Calculations on an O atom (bonded to 1 In, 2 Ga and 1 Zn; 3.89 Å from the defect) at interstitial H (charge +1; as a hydroxyl; nearest metals Zn at 2.5 Å, Ga at 2.6 Å, In at 2.6 Å, Zn at 2.9 Å and In at 3.1 Å) in amorphous InGaZnO<sub>4</sub> quenched at 270 K/ps with HSE06 on r2SCAN geometries (remark: such values missed their lab check; a learned potential made the glass; the sign means little, as η is near 1) yield a C_Q(¹⁷O) of 2.29 MHz.